Computed values

compound	symmetry	theory	result	measured
LiSc2O3	Cmmm	r2SCAN, for the best-conducting or the mean polarisation	photon energy at which the interband ε2 reaches 1 for the best-conducting or the mean polarization 1.12 eV; energy ħω_pl of the lowest plasma resonance (highest-conductivity or mean polarisation) 2.65 eV	-
CdGaPS	Cc, no. 9	HSE06	total magnetic moment per atom 0.00 μB/atom	-
rock-salt BaTe	-	HSE06	formation energy per atom -2.05 eV/atom	formation enthalpy = -269.6 kJ/mol, or -1.397 eV/atom
Ba4Ti3Si3O16	Pc	r²SCAN	volume per atom 15.1 Å³/atom	-